Compound & Symmetry & System & Theory & Result & expt. \\
\hline
TiCoNi2Al2 & Amm2 & - & DFT (PBEsol) & volume 12.2 Å³/atom & - \\
Pb2ScTaS6 & C2/m, No. 12 & ε_[100] = +1%, uniaxial & PET-OMat-S (machine-learned potential) & energy relative to the unstrained cell 0.515 meV/atom; uniaxial stress, positive in tension 0.716 GPa & - \\
Ge3Si3N8 & C2, No. 5 & - & DFT (PBE) & mean electron mass 0.34 m_e & - \\
CoAuGe2 & Pmn21, No. 31 & ε_[100] = -4.5%, uniaxial & DFT (PBE) & volume 16.0 Å³/atom & - \\
CuHg4As3 & P-6m2 & - & PBE+D3(BJ) & density of states within about 0.2 eV of the Fermi level 0.381 states/eV per atom & - \\
Zn5S2Se2Te & Imm2, No. 44 & - & SevenNet-l3i5 (machine-learned potential) & bulk modulus 59 GPa & - \\
In2PAs & P-4m2, No. 115 & - & PET-OMat-S (machine-learned potential) & volume 28.0 Å³/atom & - \\
alpha-quartz SiO2 & P3221, No. 154 & ε_[1-100] = +3%, uniaxial & DFT (PBE) & lowest optical phonon at the zone centre (negative if imaginary) 95.30 cm⁻¹ & - \\
Ru4HgPb & P-6m2, No. 187 & - & DFT-LDA & density of states within about 0.2 eV of the Fermi level 1.390 states/eV per atom; spin polarisation near the Fermi level -11.18 %; largest spin moment on one atom 0.703 μB & - \\
GaAl3N4 & P3m1, No. 156 & ε_[0001] = +1.6%, uniaxial & PET-OMAD-S+D3(BJ) (machine-learned potential) & volume 10.6 Å³/atom & - \\
Ti5B2Si & I4/mcm, No. 140 & same cell size and shape as V5B2Si & DFT (PBEsol) & density of states within about 0.4 eV of the Fermi level 1.091 states/eV per atom & - \\
Li2NbOsSe6 & R3 & - & SevenNet-0 (machine-learned potential) & shear modulus (Hill average) 11.29 GPa; Young's modulus (Hill average) 31.33 GPa; elastic constant C11 74.24 GPa; elastic constant C12 30.93 GPa; elastic constant C13 35.56 GPa; elastic constant C33 65.63 GPa & - \\
Cu2GeO2 & C2/c, No. 15 & - & MACE-MPA-0 (machine-learned potential) & volume 13.3 Å³/atom & - \\
Mn6ZnGeC2 & P4/mmm, No. 123 & ε_[001] = +1%, uniaxial & AM05 & net moment 0.77 μB/atom & - \\
GaAl4Sb5 & Cm, No. 8 & +2.4% (100) biaxial strain, out-of-plane dimension fixed & DFT-LDA & calculated smallest direct gap 0.397 eV & Al0.8Ga0.2Sb (alloy, F-43m): band gap 1.49 eV (300 K, cast ingot, p-type 8.6e17 to 2.8e18 cm-3, optical) \\
Mo2N & R-3m, No. 166 & (0001) plane strained biaxially by -1.5% & DFT (PBE) & calculated band gap 0.00 eV & unstrained Mo2N (phase not stated): band gap 0 eV (a metal, no gap) \\